DFT results

When H2O adsorbed on a full inhibitor layer of butylphosphonic acid (bound by BuPO3H2 + OH* → PC4H10O3* + H2O; 0.7 per nm²) on methyl-functionalized amorphous SiO2 (model of SiOCH) with 2.8 Si-CH3/nm² and 1.4 OH/nm² (1.45 nm² of surface per supercell) is calculated with r2SCAN+rVV10 (remark: one patch of a glass that a learned potential made; the slab may have a lower form), the d_min(O_molecule–H_surface) is 1.61 Å, the d_min(H_molecule–O_surface) is 2.15 Å and the total Bader charge of the adsorbed molecule is 0.03 e.
When MoO2Cl2 adsorbed on a full inhibitor layer of acetic acid (bound by AcOH + NH2* → C2H3O2* + NH3; 4.3 per nm²) on amorphous Si3N4 with surface densities of 4.3 NH2 and 4.3 NH per nm² (1.16 nm² of surface per supercell) is calculated with r2SCAN+rVV10 (remark: one patch of a glass that a learned potential made; the slab has a lower form), the d_min(O_molecule–H_surface) is 2.07 Å, the d_min(Mo_molecule–N_surface) is 2.24 Å, the z(Mo, precursor) − z(top heavy atom, undisturbed layer) is -0.9 Å and the total Bader charge of the adsorbed molecule is -0.21 e.